DFT results

formula	space group	functional	ΔE_mix vs. Fd-3m C and Fd-3m Si [meV atom⁻¹]
cubic CSi7	P-43m	MS2	194.6